Computed values

formula; case; functional; remark; energy change per H on filling the vacancy from H2 gas (negative if energy is released), charge state 0 when empty and +1 when filled, EF = EC [eV]
H-occupied O vacancy in amorphous In-Si oxide with In:Si = 14:1; avg. over sites; DFT-r2SCAN; "a learned potential made the glass; not checked against measurements; only 6 of 12 sites gave a value"; -0.76